Formula; Method; Shortest C–Cu bond length between adsorbate and surface [angstrom]; Shortest O–Cu bond length between adsorbate and surface [angstrom]; Carbon–hydrogen bond length in the adsorbate [angstrom]; Maximum C-C bond length within the adsorbate [angstrom]; Maximum C-O bond length within the adsorbate [angstrom]; Carbon–fluorine bond length in the adsorbate [angstrom]
CHC(O)CF(O)O adsorbate on Cu(111); rev-vdW-DF2; 1.98; 2.01; 1.10; 1.58; 1.40; 1.37